First-principles data

Within r2SCAN ΔSCF on HSE06 geometries, a Si atom (bonded to 1 O at 1.66 Å and 3 Si at 2.37 to 2.61 Å; 1.4 Å from the defect's centre; 0.9 Å into the Si from the interface) at an O vacancy (charge 0; 0.4 Å into the Si from the interface) in a stack of model 3 of the SiO2/Si(001) interface (remark: atoms' shifts narrowly missed their lab check; one small model of the interface; the frozen core made Si's shifts 12% too large in test molecules) is found to have a Si 2p core-level shift relative to the same atom in the defect-free structure of -0.63 eV.